the indium(III) nitride(10-10) surface (thickness t = 6.2 Å) was studied in DFT (PBE), where its valence band maximum below the vacuum level equals 5.19 eV.